Simulation summary

Calculations on the recoil ejection of O from the surface of initially bare cubic TaN(100), then modified (added O: 10.4 per nm²) (outermost surface O, 2-fold coordinated to Ta, one run after a 9.677 eV kick straight out along the normal, lateral cell area 0.77 nm², 0 K) with r2SCAN molecular dynamics yield a kinetic energy of the O along the normal (at 5.14 fs) of 7.83 eV, a kinetic energy of the O along the normal (at 11.28 fs) of 4.58 eV, a kinetic energy of the O along the normal (at 19.58 fs) of 2.33 eV, a kinetic energy of the O along the normal (at 30.57 fs) of 1.32 eV, a kinetic energy of the O along the normal (at 44.23 fs) of 0.82 eV and a kinetic energy of the O along the normal (at 60.1 fs) of 0.62 eV. With r2SCAN molecular dynamics, we obtain for the recoil ejection of O from the surface of hydroxylated m-HfO2(-111) slab, 2.3 OH nm⁻² terminal and 2.3 OH nm⁻² bridging (individual trajectory of oxygen recoiling perpendicularly outward from 1.75 Å below the slab's highest atom, initial kinetic energy 10.97 eV, 3 O–Hf bonds to the surface, 0 K, 1.31 nm² cell) a kinetic energy of the O along the normal (at 4.77 fs) of 9.73 eV, a kinetic energy of the O along the normal (at 10.07 fs) of 7.00 eV, a kinetic energy of the O along the normal (at 15.37 fs) of 4.65 eV, a kinetic energy of the O along the normal (at 23.38 fs) of 2.86 eV, a kinetic energy of the O along the normal (at 32.38 fs) of 2.18 eV and a kinetic energy of the O along the normal (at 42.88 fs) of 1.68 eV. With r2SCAN molecular dynamics, we obtain for the recoil ejection of O from the surface of initially clean Al(111) with 14.5 O atoms added per nm² (outermost surface O, 3-fold coordinated to Al, one run after a 11.43 eV kick straight out along the normal, lateral cell area 0.83 nm², 0 K) a kinetic energy of the O along the normal (at 4.69 fs) of 9.84 eV, a kinetic energy of the O along the normal (at 10.04 fs) of 6.58 eV, a kinetic energy of the O along the normal (at 15.58 fs) of 4.15 eV, a kinetic energy of the O along the normal (at 24.03 fs) of 2.75 eV, a kinetic energy of the O along the normal (at 34.04 fs) of 2.02 eV and a kinetic energy of the O along the normal (at 43.59 fs) of 1.62 eV.